First-principles data

Task: estimate the PW6B95-D3(BJ)//ωB97X-D3(BJ) result for the gas-phase protolysis Ti(OH)I3 + H2O → Ti(OH)2I2 + HI (remark: the same calculation in ωB97M-V missed its lab check on transition metals' reaction enthalpies; a structure keeps a stray imaginary mode).
Answer: 298 K reaction enthalpy 9.6 kJ mol⁻¹

Q: What does TASK give for interstitial O near the orthorhombic Hf0.5Zr0.5O2(100)/amorphous SiO2 interface (d = 1.2 Å into a-SiO2 (interface 1), coordination 1 O + 1 Si for charge +2 and 1 Hf + 1 Si for charge -2) (remark: one site in one model; includes a wider rearrangement of the stack; the defect moves or rebonds away from this site; its depth differs with its charge; the same calculation in HSE06 missed its lab check)?
A: The effective correlation energy U (negative for negative-U behavior), charge state +1 is 2.37 eV and the effective correlation energy U (negative for negative-U behavior), charge state 0 is 0.23 eV.